Compound  Space group  Method  Result
Heusler Co₂NbGa  -  r2SCAN  Co 3d PDOS at EF (states/eV/Co atom) 0.16; Nb 4d PDOS at EF (states/eV/Nb atom) 0.32; Ga 4s PDOS at EF (states/eV/Ga atom) 0.004; Ga 4p PDOS at EF (states/eV/Ga atom) 0.097
Zr₄AuN₂  #63  r2SCAN  CIELAB lightness L* 76; a* value 2; b* 5; C* (CIELAB color) 5
C13H13NO2  P21  r2SCAN+rVV10  a-axis hole mass mh,a 2.0 m_0; b-axis hole effective mass 5.1 m_0
In6IrO12  R-3  r2SCAN  computed direct band gap deformation potential ∂Eg,dir/∂ln V -0.14 eV; slope of ln(magnetic moment) vs. ln(volume) 0.16; bulk modulus 170 GPa
HfTeSe  P21/m  r2SCAN+rVV10  ΔHf -1.25 eV/atom
L12 VRh₃  -  r2SCAN  plasma frequency 5.68 eV; rms Fermi velocity ⟨v_F²⟩^(1/2) 5.68 ×10⁵ m/s; ρ·λ 9.24 ×10⁻¹⁶ Ω m²
C₄H₁₄N₁₂O₂  #14  r2SCAN+rVV10 shifted to the HSE06 gap  long-wavelength limit of the optical refractive index n∞ 1.77; electronic dielectric constant 3.13; n(589 nm) 1.82; optical anisotropy Δn in the long-wavelength limit 0.264; birefringence at 589 nm 0.336; Abbe number 18
BaBiS₃  #19  r2SCAN+rVV10  E(VB) − E(VB−1) 0.00 eV